DFT results

Compound, Space group, Functional, Volume [Å³ per atom]
Hf₂TiNbN₄, P2/m, r²SCAN, 11